Simulation summary

DFT-r2SCAN gives h-scandium nitride (starting prototype: wurtzite) (remark: doubtful: it includes the strain energy of another functional's geometry) an energy relative to the P63/mmc phase of 0.24 meV atom⁻¹.

PBE+D3(BJ) gives NbW2MoS8 in P3m1 ((0001)-plane biaxial strain: -0.8%) a strain perpendicular to the (0001) plane of 0.219 %.